DFT results

HCl on the clean Ti-terminated TiN(111) surface (coverage 1.08 × 10¹⁴ cm⁻², molecular state) was studied in r²SCAN+rVV10 (remark: the slab's magnetism is unchecked; the slab's magnetism is probably much exaggerated; at best metastable, as a reacted form is lower in r2SCAN+rVV10), where its minimum Cl-Ti distance between adsorbate Cl and surface Ti equals 2.63 Å and its largest change in Cl-H bond length on adsorption equals 0.023 Å.